First-principles data

Compound & Symmetry & Theory & Result \\
\hline
hexagonal MnMoS$_4$ & No. 187 & r²SCAN+rVV10 shifted to the HSE06 gap & n(0) 3.49; ε$_∞$ 12.2; RI at 589 nm 4.37; Δn(λ → ∞) 0.618; Δn at 589 nm 1.676; direct optical absorption onset E$_{onset}$ at 1 μm⁻¹ 1.52 eV \\
monoclinic MnSO$_3$ & No. 14 & r²SCAN+U shifted to the HSE06 gap & n(0) 1.75; ε$_∞$ 3.06; RI at 589 nm 1.77; Δn(λ → ∞) 0.071; Δn at 589 nm 0.075; Abbe no. 45 \\